Calculated properties

## ordered GeSe₀.₇₅S₀.₂₅ (P-1), antimony replacing sulfur, atomically ordered alloy
HSE results
dNN(Sb–Ge) at q = 0: 2.70 Å
Sb off-site displacement, q = 0: 0.21 Å
dNN(Sb–Ge) at q = -1: 2.69 Å
Sb off-site displacement, q = -1: 0.23 Å